{"compound": "orthorhombic perovskite YGaO₃ (001) surface", "system": "slab thickness = 10.5 Å", "method": "DFT (PBEsol)", "E_vac − E_VBM [eV]": 6.18}
{"compound": "LaAgOSe (100) surface", "space_group": "P4/nmm", "system": "slab thickness = 8.2 Å", "method": "HSE06 hybrid DFT", "electron affinity [eV]": 2.32}